| formula | case | theory | remark | result |
|---|---|---|---|---|
| free-standing (111) slab of polar orthorhombic (Pca21) ZrO2 with 5 cation layers | polar axis c, with 4 × (O replaced by 2 F) on each face per 46 Å² cell | r2SCAN+rVV10 | not checked against measurements | vacuum level difference between the polar faces (positive minus negative) -0.38 eV; IE shift vs. bare film (from bulk Ev, avg. of both faces) 1.29 eV |
| free-standing (101) slab of polar orthorhombic (Pca21) Hf0.5Zr0.5O2 with 8 cation layers | polar axis c, Hf and Zr in alternate planes, with 2 H2O taken up on each face per 37 Å² cell | LDA on r2SCAN+rVV10 geometries | not checked against measurements; it may have no barrier to the lower form; sensitive to the arrangement of H; only metastable | vacuum level difference between the polar faces (positive minus negative) -1.85 eV |